Formula  Space group  Case  Theory  Remark  Result
WSi2  I4/mmm  W vacancy  RPBE + dilute-defect thermodynamics  the same calculation in r2SCAN missed its lab check on diffusion in compounds; may not be converged with the cell's size  effective (Arrhenius) formation energy at 300 °C (stoichiometric crystal) 1.72 eV; effective (Arrhenius) formation energy at 300 °C (0.2 at.% excess Si) 0.00 eV; effective (Arrhenius) formation energy at 300 °C (0.2 at.% excess W) 4.87 eV
ruthenium aluminide  Pm-3m, No. 221  antimony impurity atoms dissolved, rich limits set by the pure elements or spontaneous vacancies, ignoring other compounds  PBEsol on r2SCAN geometries  the same calculation in r2SCAN missed its lab check; this route is in doubt  equilibrium activation energy of diffusion by Al vacancies, from its most stable site (Ru-rich) 5.69 eV; equilibrium activation energy of diffusion by Al vacancies, from its most stable site (Al-rich) 7.54 eV
clean monoclinic ZrO2(-111) slab  -  surface O atom (bonded to 3 Zr, and to Zn of the adsorbate; 0.6 Å below the adsorbate-free surface's top heavy atom) beside intact adsorbed ZnEt2, coverage 0.75 per nm²  PBEsol ΔSCF on r2SCAN+rVV10 geometries  its lab check passed, but had no case like this  core-level O 1s binding energy (from the vacuum level of the adsorbate-free surface, calibrated to one measured line) 535.05 eV; core-level O 1s binding-energy shift (relative to the substrate's own line) -0.29 eV
one S atom on free-standing monolayer 1H-WS2 with one S vacancy in the upper face  -  -  RPBE-D3(0) on r2SCAN+rVV10 geometries  r2SCAN+rVV10 missed the one such barrier measured; bonds of the sheet break open; the guest pulls one of the sheet's atoms from its place; changing places with one of the sheet's atoms may be far easier; partly strain, at r2SCAN+rVV10's lattice constant  energy relative to the free atom (at the transition state for passing through) 1.34 eV; energy relative to an adatom on the pristine sheet (at the transition state for passing through) 3.20 eV
Aurivillius-phase strontium bismuth tantalate  Cmc2_1, No. 36  Mo replacing Ta  r2SCAN with HSE06 band edges  less sure for a partly filled d or f shell; the host's gap is unsure  transition level above valence band (+1/0) 2.66 eV; transition level below conduction band (+1/0) 1.11 eV; transition level above valence band (0/-1) 3.51 eV; transition level below conduction band (0/-1) 0.26 eV
bare monoclinic HfO2(-111)  -  C atom (bonded to 3 H and N; one of 6 alike) of intact adsorbed SiH(NMe2)3, coverage 0.76 per nm²  r2SCAN ΔSCF on r2SCAN+rVV10 geometries  its lab check passed, but had no case like this  core-level C 1s binding energy (from the vacuum level of the adsorbate-free surface, calibrated to one measured line) 290.78 eV
sinoite (disilicon dinitride oxide)  -  complex formed by C replacing N and P replacing Si, charge +1, C1 symmetry, atom: the defect's C, with 1 P and 2 Si as neighbours  r2SCAN  -  single-atom (Einstein) wavenumber (stiffest axis, with all other atoms held) 950 cm-1; single-atom (Einstein) wavenumber (middle axis, with all other atoms held) 866 cm-1; single-atom (Einstein) wavenumber (softest axis, with all other atoms held) 446 cm-1
substitutional silicon on an zirconium site in a-Zr41Si11N48  -  mean over sites  PBEsol on r2SCAN geometries  not checked against measurements; a learned potential made the glass; some hops differ from the host atom's; sites were chosen for an easy hop of the host's atom  binding energy to a neighbouring Zr vacancy (positive if they attract) 0.17 eV; activation energy of the vacancy hop relative to Zr's own (barrier difference less binding) -0.91 eV
amorphous multicomponent oxide with In, Ga and Zn cations in a mole ratio of 3:1:1  -  22 O atoms (those within 4 Å of the defect) at an O vacancy with one H 3.6 Å away (charge -1; as H on metal; the missing O was bonded to 2 In and 1 Zn; the metals nearest to the vacant site are In at 1.6 Å, In at 2.1 Å, In at 2.2 Å, Zn at 2.6 Å and Zn at 3.1 Å)  r2SCAN  not checked against measurements; a learned potential made the glass; it may ionize in a larger cell; metals trap two of the electrons, and in HSE06 such forms are almost never as stable as charge +1; without the cell's charged background, about 0.2 eV higher per unit of positive charge  mean initial-state O 1s binding-energy shift (relative to the same atoms without the defect) 0.07 eV
indium phosphide  F-43m, No. 216  substitutional S on the P site at the P-core 30° Shockley partial, Burgers vector 1/6⟨112⟩, line along ⟨110⟩, glide plane (111), core structure: glide set, with its core atoms paired along the line, one defect per 16.7 Å of line  HSE06 on r2SCAN geometries  not checked against measurements; includes the potential of a charged line, which depends on the cell  transition level above the bulk valence band (+1/-1, at the core) 0.72 eV
reaction MoCp(CO)2(NO)* → MoCp(CO)(NO)* + CO* on Mo(110) precovered with 9.1 CO per nm²  -  1.75 nm² cell  rev-vdW-DF2  this method missed its lab check on clean surfaces' barriers; an adsorbed state may be short-lived; the barrier may be too high, as the path starts above the reactants' lowest state  activation barrier from the adsorbed reactant 1.46 eV
reaction Al(CH3CH(CH2)CH3)3* → Al(CH3CH(CH2)CH3)2* + CH3CH(CH2)CH3* on Al-terminated θ-CuAl2(001) precovered with 5.5 I per nm²  -  1.83 nm² cell  harmonic transition-state theory on rev-vdW-DF2  this method missed its lab check on clean surfaces' barriers; the surface itself rearranges; the layer rearranges into a higher form than its reference, and a lower one may exist; the search may have missed a lower arrangement of the layer; only an estimate, as no saddle converged; may be too fast, as any rise to the separated fragments isn't counted  log10 of the reaction probability per collision from the gas (300 °C, if the layer doesn't block it) -8.1
α-quartz silica  P3_221, No. 154  complex formed by As replacing Si and Sn replacing Si, charge 0, spin 1/2, about C1 symmetry, nucleus: Sn with 4 O at 1.90 to 1.93 Å, part of the defect, 3.25 Å from the atom with the most spin  HSE06  this charge is never the stable one  net spin on the atom (in its Voronoi cell) 0.001 electrons; net s spin on the atom (in its PAW sphere) 0.001 electrons
polar orthorhombic (Pca21) Hf0.5Zr0.5O2 with Ag on 6.25% of the cation sites and compensating vacancies on 4.69% of the O sites  -  stress-free, one quasi-random Hf15Zr15Ag2O61 cell, single domain, axis 1 the long one and 3 along the polarization as counted from fluorite  PBEsol  not checked against measurements  elastic constant C44 60 GPa; elastic constant C55 63 GPa; elastic constant C66 84 GPa
vanadium nitride  P-6m2, No. 187  Ag replacing vanadium  optB86b-vdW on r2SCAN geometries  not checked against measurements  solution energy (against bulk Ag and bulk V) 6.79 eV
hexagonal La2O3  P-3m1  Si on La's site next to Zr on La's site, charge +2, C1 but nearly Cs symmetry  r2SCAN  -  mean distance from Si to 4 O neighbours (for the defect's Si) 1.658 Å; net spin moment 0 μB
AlN(0001) with a 3:4 ratio of adsorbed F to top-layer Al  -  C atom (in CH3; bonded to 3 H, and to Al of the surface) of reacted GaMe3 (split into C2H6Ga (on Al and F) and CH3 (on Al)), coverage 1.00 per nm²  HSE06 ΔSCF on r2SCAN+rVV10 geometries  its lab check passed, but had no case like this; the slab has an unscreened polarization field; the slab's own field lowers the top's lines by roughly 0.55 eV against the substrate's; other products may be lower  core-level C 1s binding energy (from the vacuum level of the adsorbate-free surface, calibrated to one measured line) 288.57 eV
Al(CH3)2Cl* → Al(CH3)Cl* + CH3* on the (110) face of CoAl, Al/Co-terminated, with 6.6 Cl nm⁻² preadsorbed  -  0.91 nm² cell  r2SCAN+rVV10//rev-vdW-DF2  the same calculation in rev-vdW-DF2 missed its lab check on clean surfaces' barriers; the energy of spin polarization is rev-vdW-DF2's; the program warned about an electronic state; the layer rearranges into a higher form than its reference, and a lower one may exist; the slab's lower magnetic state isn't used; it binds differently on the clean surface  energy of the transition state less that on the clean surface, both relative to the gas 1.50 eV
short-circuited W(110)/Pca2_1-Hf0.5Zr0.5O2(001)/W(110) heterostructure  -  8 cation planes thick, ordered alloy, bcc W strained to fit the film, abrupt single-domain model, polarization counted from cubic fluorite, with 1/2 O removed and 1/2 F added for each outermost cation at its top interface, polarized away from the top interface  r2SCAN+rVV10  not checked against measurements  out-of-plane electric field in the film (negative if it opposes the polarization) 3.9 MV/cm
amorphous oxide of In and Ga in the atomic ratio 2:1  -  O atom (bonded to 2 In and 1 Ga; 3.87 Å from the defect) at an O vacancy (charge 0; the missing O was bonded to 4 In; nearest metals In at 1.7 Å, In at 1.9 Å, In at 2.3 Å, In at 2.4 Å and Ga at 3.5 Å)  HSE06 on r2SCAN geometries  such values missed their lab check; a learned potential made the glass; it may ionize in a larger cell  quadrupole coupling C_Q of ¹⁷O 5.76 MHz
α-alumina  R-3c, No. 167  Na replacing Al, net spin 3 μB at charge +1 and 2 μB at charge 0  HISS + one-dimensional multiphonon theory with HSE06 coupling  the spin is unsure; the carrier changes its orbital on the way; such values missed their lab check badly, and real capture can be far faster  direct multiphonon capture cross-section at 300 K (hole capture at charge 0) 2.4e-15 cm²
reaction Ru(CH2CHCHCH2)(PhEt)* → Ru(PhEt)* + CH2CHCHCH2* on Ru(10-11)  -  PhEt: ethylbenzene  harmonic transition-state theory on rev-vdW-DF2  this method missed its lab check on barriers; an adsorbate's ring lies on the surface, and has nearly left its metal  log10 of the forward rate constant in s⁻¹ (200 °C) 11.3; log10 of the forward rate constant in s⁻¹ (300 °C) 11.6; log10 of the forward rate constant in s⁻¹ (400 °C) 11.8
polar orthorhombic (Pca21) Hf0.5Zr0.5O2 with Ba on 3.12% of the cation sites and compensating vacancies on 1.56% of the O sites  -  (001) film at 0% biaxial strain, one quasi-random Zr16Hf15BaO63 cell, uniform polarization reversal with the polar and spacer layers swapping roles  r2SCAN+rVV10  not checked against measurements  switching barrier 67.5 meV per formula unit; energy of the reversed state relative to the start, with the dopants left in place 28.4 meV per formula unit; spontaneous polarization (half the charge switched along c) 49.0 μC/cm²
borophosphosilicate glass with three B and two P to 14 Si (modelled as Si28B6P4O75)  -  reaction P=O + HCl → P(Cl)-OH of one molecule with one P=O bond, mean over 2 typical bonds  r2SCAN+rVV10  barely checked against measurements; the glass is a bond-switching model; probably about 0.2 eV too low, to judge by coupled cluster on molecules; many such bonds gave no path; the molecule may have easier ways to react; at some sites it includes a lasting rearrangement of the glass  transition-state energy (relative to the free gas and the empty glass) 0.85 eV
RuTi  Pm-3m  Nb on Ru's site, rich limits set by the pure elements or spontaneous vacancies, ignoring other compounds  r2SCAN  not checked against measurements  solution energy (Ru-rich, Nb from bulk Nb) 1.94 eV; solution energy (Ti-rich, Nb from bulk Nb) 0.24 eV
amorphous multicomponent oxide with In, Ga and Zn cations in a mole ratio of 2:1:3  -  O atom (bonded to 1 In and 2 Zn at 1.88 to 2.14 Å), defect-free, quenched sample 3  HSE06 on r2SCAN geometries  such values missed their lab check; a learned potential made the glass  quadrupole coupling C_Q of ¹⁷O 4.61 MHz
surface reaction C2H2(a) → 2 CH(a) on Si-terminated Mo3Si (110) precovered with 17.7 Si per square nanometre  -  1.35 nm² cell  harmonic transition-state theory on RPBE//rev-vdW-DF2  the surface itself rearranges; the search may have missed a lower arrangement of the layer; the barrier may be too low, as DFT didn't follow the whole path  log10 of the forward rate constant in s⁻¹ (200 °C) -3.5; log10 of the forward rate constant in s⁻¹ (300 °C) -0.6; log10 of the forward rate constant in s⁻¹ (400 °C) 1.5; log10 of the reaction probability per collision from the gas (300 °C) -1.6
wurtzite GaN  P63mc  F on N's site next to Mg on Ga's site, in its lowest form at each charge  HSE06  not checked against measurements  relaxation volume (charge -1, Fermi level at the valence band top) 7.3 Å³; relaxation volume (charge -1, Fermi level at the conduction band bottom) 1.2 Å³; slope of the formation energy with tensile biaxial strain in the (001) plane (charge -1, Fermi level at the valence band top) -45 meV/%; slope of the formation energy with tensile strain under uniaxial stress along [100] (charge -1, Fermi level at the valence band top, minimum over orientations) -56 meV/%; slope of the formation energy with tensile strain under uniaxial stress along [100] (charge -1, Fermi level at the valence band top, maximum over orientations) 46 meV/%
cubic indium oxide  -  Al replacing In, charge 0, S6 symmetry  RPBE at r2SCAN's lattice  -  mean distance from Al to 6 O neighbours (for the defect's Al) 1.979 Å
C  Fd-3m  interstitial C at the Lomer edge dislocation, Burgers vector 1/2⟨110⟩, line along ⟨110⟩, glide plane (001), core structure: 5/7 ring, one defect per 10.1 Å of line  HSE06 on r2SCAN geometries  not checked against measurements; the crystal between the cell's cores is strongly sheared  most stable charge state (at the core, Fermi level at mid-gap) 0.00 e; most stable charge state (in the bulk, Fermi level at mid-gap) 0.00 e; transition level above the bulk valence band (+1/0, at the core) 0.61 eV; transition level above the bulk valence band (0/-1, at the core) 3.05 eV; transition level above the bulk valence band (-1/-2, at the core) 3.85 eV; transition level above the bulk valence band (+1/0, in the bulk) 1.13 eV
short-circuited RuO2(100)/Hf0.5Zr0.5O2(001)/RuO2(100) capacitor with a polar Pca2_1 film and O-terminated electrodes  -  8 cation planes thick, ordered alloy, rutile RuO2 strained to fit the film, abrupt single-domain model, polarization counted from cubic fluorite, with 1 O added for each outermost cation at its top interface, polarized away from the top interface, at the interface that the polarization points toward  r2SCAN+rVV10  not checked against measurements; the film reconstructed here  areal density of contacts from the film's Zr to the electrode's Ru 7.6 per nm²; shortest length of contacts from the film's Zr to the electrode's Ru 2.97 Å; mean length of contacts from the film's Zr to the electrode's Ru 3.24 Å
reaction Si2H6* → 2 SiH3* on Ni/Si-terminated NiSi(111) precovered with 0.6 iPr-dad per nm²  -  1.54 nm² cell, iPr-dad: 1,4-diisopropyl-1,4-diazabutadiene  harmonic transition-state theory on rev-vdW-DF2  this method missed its lab check on clean surfaces' barriers  log10 of the backward rate constant in s⁻¹ (300 °C, per site at unit coverages) -5.0; log10 of the reaction probability per collision from the gas (300 °C, if the layer doesn't block it) -3.8